[HSE06 ΔSCF on r2SCAN geometries] gallium zinc oxide (amorphous, 1 Ga per 1 Zn), defect-free, quenched sample 7 (remark: such values missed their lab check; a learned potential made the glass): shift of the average ΔBE (O 1s − Ga 2p) from its value in crystalline β-Ga₂O₃ = -0.14 eV, shift of the mean ΔBE (O 1s − Zn 2p) from its value in crystalline ZnO = -0.27 eV